Simulation summary

1. overall reaction MoBr4(g) + 2 Al(CH3)3(g) → Mo(s) + 2 Al(CH3)Br2(g) + 2 C2H6(g): RPBE//rev-vdW-DF2 (remark: this method missed its lab check, putting depositions too far uphill) reaction energy without zero-point or thermal corrections -4.37 eV, free energy change of the reaction at 200 °C, 1 bar of each gas -4.39 eV, free energy change of the reaction at 300 °C, 1 bar of each gas -4.42 eV, free energy change of the reaction at 400 °C, 1 bar of each gas -4.45 eV